HSE06 on r²SCAN geometries gives an O atom (bonded to 3 In; 3.11 Å from the defect) (the lower in coupling of 2 such) at an O vacancy holding one H (charge -1; as H on metal; the missing O was bonded to 1 In, 1 Ga and 1 Zn; nearest metals In at 1.5 Å, Ga at 1.6 Å, Ga at 2.6 Å, Ga at 3.5 Å and Ga at 3.6 Å) in amorphous InGaZnO4 (remark: such values missed their lab check; a learned potential made the glass; the structure isn't a minimum in HSE06; metals trap two of the electrons, and in HSE06 such forms are almost never as stable as charge +1) a C_Q(¹⁷O) of 5.18 MHz.